Within r2SCAN, the (010) face of MoRuAl4 in Cmmm (16.9 Å film) is found to have a work function Φ of 3.84 eV.
The (110) face of YZrZn2 in Fm-3m (4.8 Å film) was studied in HSE06, where its work function Φ equals 2.96 eV.
The (10-10) surface of Y3CuAl5 in P-62m (6.0 Å film) was studied in LDA, where its work function Φ equals 3.49 eV.
The (100) face of MoCoGa in I4mm (11.0 Å film) was studied in r2SCAN, where its work function Φ equals 3.84 eV.
Within r2SCAN, the (110) face of YAuAgAl in F-43m (9.5 Å film) is found to have a work function Φ of 3.66 eV.
Within optB88-vdW, the (100) face of MgHfBi in P4/nmm (10.8 Å film) is found to have a work function Φ of 4.07 eV.
A (100) surface slab of V2WSi2 (about 10 Å thick (on the ordered crystal's own axes), with Ta for the outermost V) was studied in HSE06, where its work function Φ equals 4.40 eV.
Within PBEsol, the (100) surface of BaAl2Ge2 in I4/mmm (8.5 Å film) is found to have a work function Φ of 3.84 eV.
Within r2SCAN, the (001) surface of TaMoB in Cmcm (4.7 Å film) is found to have a work function Φ of 4.03 eV.
Within r2SCAN+SOC, the (110) surface of Mg3Pd2In in P4/mmm (6.6 Å film) is found to have a work function Φ of 3.99 eV.
Within r2SCAN, a sheet of Nb2Pt2SeS3Te4 (remark: doubtful) is found to have a work function Φ of 4.57 eV.
Within r2SCAN, the (110) face of MgSc2Ir in P4/mmm (4.4 Å film) is found to have a work function Φ of 3.44 eV.
Within r2SCAN, the (11-20) face of Mg2NiSi in P63/mmc (10.2 Å film) is found to have a work function Φ of 4.10 eV.
The (0001) surface of Pt2In3 in P-3m1 (16.6 Å film) was studied in v2-sregTM (remark: doubtful), where its work function Φ equals 4.14 eV.
Within optB88-vdW, the (001) face of FePdSb4 in P21/c (6.4 Å film) is found to have a work function Φ of 4.48 eV.
Within HISS, the (100) face of YbCu2Si2 in I4/mmm (3.9 Å film) is found to have a work function Φ of 4.04 eV.
A (110) surface slab of AuZn2Ga (about 7 Å thick, with Ag for the outermost Au) was studied in HSE06, where its work function Φ equals 4.43 eV.
The (110) face of Rh2NiGe in Fm-3m (8.3 Å film) was studied in HSE06, where its work function Φ equals 4.63 eV.
Within MS1, the (100) face of MoRu6 in C2/m (8.4 Å film) is found to have a work function Φ of 4.34 eV.
Within PBEsol, a (110) surface slab of Y3Pt2Ni (about 12 Å thick ({110} on the underlying cubic axes)) is found to have a work function Φ of 3.31 eV.
The (101) face of Ti4TaAl5 in P4/mmm (8.3 Å film) was studied in HSE06, where its work function Φ equals 3.69 eV.
The (100) face of MgAg8In2 in C2/m (7.2 Å film) was studied in PBEsol, where its work function Φ equals 4.25 eV.
Within r2SCAN, the (110) face of Hf3ZrC4 in P4/mmm (4.6 Å film) is found to have a work function Φ of 2.98 eV.
Within PBEsol, the (001) face of La4RuAu in C2/c (12.2 Å film) is found to have a work function Φ of 2.71 eV.